2:1 mixed CN/SiH3 monolayer on the carbon face of cubic (3C) SiC(111) at a strain of +2.5% / PBEsol (remark: counted from the hydrogen-terminated face) / change in surface stress -4.86 N/m